{"formula": "MgZnHg₆SeSTe₆", "sg": "R3m", "case": "ε_biax = -0.75% in the (0001) plane", "xc": "DFT (PBEsol)", "(0001) out-of-plane strain [%]": 0.575}